{"formula": "MgNb2Ni3", "sg": "P4/mmm", "case": "-1.6% biaxial strain in the (001) plane", "xc": "r2SCAN+rVV10", "near-Fermi-level density of states (DOS, window half-width ≈ 0.2 eV) [states/eV per atom]": 0.628}
{"formula": "InMg3N", "sg": "Pm-3m", "xc": "PBEsol", "near-Fermi-level density of states (DOS, window half-width ≈ 0.2 eV) [states/eV per atom]": 0.300, "Hill-averaged shear modulus G_H [GPa]": 46.82, "Young's modulus E in the Hill approximation [GPa]": 116.1, "c11 [GPa]": 117.2, "c12 [GPa]": 53.09, "c44 [GPa]": 60.37}
{"formula": "TiTa2Nb2", "sg": "C2/m", "xc": "r2SCAN", "near-Fermi-level density of states (DOS, window half-width ≈ 0.2 eV) [states/eV per atom]": 1.450}
{"formula": "Cu3Ni2Zr", "sg": "P6/mmm", "xc": "HSE06", "near-Fermi-level density of states (DOS, window half-width ≈ 0.2 eV) [states/eV per atom]": 0.388}
{"formula": "Ag2Ca3Si", "sg": "P4/mmm", "case": "using the Ca3Ag2Ga cell parameters", "xc": "r2SCAN+SOC", "near-Fermi-level density of states (DOS, window half-width ≈ 0.2 eV) [states/eV per atom]": 0.458}
{"formula": "CoPd3", "sg": "P4/mmm", "case": "biaxial ε_∥ = +1%, (001) plane", "xc": "SOGGA", "near-Fermi-level density of states (DOS, window half-width ≈ 0.2 eV) [states/eV per atom]": 1.042, "mean magnitude of the group velocity on the Fermi surface [10⁵ m/s]": 3.448, "spin polarisation near the Fermi level [%]": -55.38, "maximum local spin moment [μB]": 2.043, "⟨σ_∥⟩ (tension positive) [GPa]": 2.065, "measured": "unstrained CoPd3 (phase not stated): ordered moment 2 μB (for Co, neutron diffraction)"}
{"formula": "AuNNi2Zn", "sg": "P4/mmm", "xc": "LDA", "near-Fermi-level density of states (DOS, window half-width ≈ 0.2 eV) [states/eV per atom]": 0.614}
{"formula": "Au2LaMgZn2", "sg": "P-3m1", "xc": "LDA", "near-Fermi-level density of states (DOS, window half-width ≈ 0.2 eV) [states/eV per atom]": 0.571}